DFT results

DFT (LDA) run on HfSnO4 in P-4m2 (remark: doubtful: it includes the strain energy of another functional's geometry) finished: formation energy = -2.90 eV per atom
SevenNet-l3i5+D3(BJ) (machine-learned potential) run on SnSiO4 in P2 finished: shear modulus (Hill average) = 14.09 GPa, Young's modulus (Hill average) = 35.46 GPa, Poisson's ratio (Hill average) = 0.258, longitudinal speed of sound in a polycrystal = 3.307 km/s, transverse speed of sound in a polycrystal = 1.887 km/s, elastic Debye temperature = 254.6 K
optB88-vdW run on GeBi2Sb2Te7 in P3m1, -0.8% biaxial strain in the (0001) plane finished: theoretical smallest direct gap = 0.405 eV
DFT-r2SCAN run on orthorhombic Au2SiP2 in Cmcm (remark: doubtful) finished: density of states within about 0.2 eV of the Fermi level = 0.285 states/eV per atom
optB88-vdW run on NbReS2Se2 in P3m1 finished: formation energy = -0.71 eV per atom
MACE-MPA-0 (machine-learned potential) run on trigonal NiMo2 in P-3m1 (remark: doubtful: the cell is unstable against strain in DFT) finished: elastic constant C11 = 194.0 GPa, elastic constant C12 = 232.8 GPa, elastic constant C13 = 117.8 GPa, elastic constant C33 = 301.8 GPa, elastic constant C44 = -159.5 GPa
DFT-PBEsol run on monoclinic Ni2CoTiGe4 in Pm finished: formation energy = -0.29 eV per atom
DFT-PBEsol run on orthorhombic Zn5MgO6 in C222, +3% uniaxial strain along [001] finished: volume = 11.9 Å³ per atom
MACE-MPA-0 (machine-learned potential) run on trigonal AlCrTiC in P3m1, P3m1 order with 33% unlike pairs finished: transverse speed of sound in a polycrystal = 4.846 km/s, elastic Debye temperature = 690.6 K
SCAN run on Sn2Ge2S3Te, 2D sheet (remark: doubtful) finished: ionization energy = 4.67 eV
PBE+D3(BJ) run on monoclinic TaBiS2Se2 in Cm, +3% uniaxial strain along [010] finished: longest distance from S to its first shell of neighbours = 2.788 Å, mean transverse strain = -0.730 %
Stillinger-Weber (force field) run on CdHgTe2 in Pmc21, +2.4% uniaxial strain along [100] finished: energy relative to the unstrained cell = 2.789 meV/atom, uniaxial stress, positive in tension = 1.104 GPa